DFT results

1. Mo2 Se8 V1 W1 (Imm2): TM (remark: doubtful: it includes the strain energy of another functional's geometry) E_f -0.70 eV/atom
2. sinoite (disilicon dinitride oxide): PBEsol0 calculated band-gap energy 7.25 eV
3. C2 Ta1 Ti3 Tl2 (P3m1), P = 1.5 GPa: r2SCAN+SOC electronic density of states near the Fermi level (within about 0.2 eV) 0.335 states/eV per atom
4. La2SbTe (Cmme): PBEsol mean atomic volume 33.1 Å³ per atom
5. C3H12TlN (R3m), P = 3 GPa: r2SCAN+D3(BJ) mean atomic volume 8.5 Å³ per atom
6. Ag2 Mn1 (C2/m): PBEsol electronic density of states near the Fermi level (within about 0.2 eV) 0.558 states/eV per atom, largest local spin magnetic moment μ_spin 3.777 μB
7. Co1 Ni2 Pt1 (P4/mmm): rSCAN electronic density of states near the Fermi level (within about 0.2 eV) 0.920 states/eV per atom, spin polarisation of the electronic states near the Fermi level -66.41 %, largest local spin magnetic moment μ_spin 2.070 μB
8. CdSiH6 (R-3): r2SCAN B_0 27 GPa
9. zirconium(IV) sulfide (ZrS2) (P-6m2): HSE06+D3(BJ) calculated band-gap energy 0.91 eV [measured: ZrS2 (phase not stated): band gap = 1.7 eV (bulk)]
10. C7H3F2N (P21/m), at 3 GPa: optB88-vdW (remark: doubtful) hole effective mass (harmonic mean over directions) 2.578 m_e
11. Bi2 Cd3 Cl8 S2 (C2/m): r2SCAN+D3(BJ) calculated band-gap energy 3.05 eV
12. Cs2 Hf1 Na2 Se4 (C222): PBEsol calculated direct band gap 2.692 eV
13. Ca1 F2 I2 Rb2 (I4/mmm): DD-r2SCANH calculated direct band gap 6.710 eV
14. antifluorite magnesium germanide, -1% biaxial strain parallel to (111): optB88-vdW strain-induced change in total energy 1.773 meV atom⁻¹, average in-plane stress (tensile positive) -1.293 GPa
15. Ag1 Ba1 Zn6 (P4/mmm): PET-OMAD-S (machine-learned potential) mean atomic volume 19.8 Å³ per atom
16. Ca1 Cl6 Na1 Sb1 (P312): HSE06 (remark: doubtful) hole effective mass (harmonic mean over directions) 1.757 m_e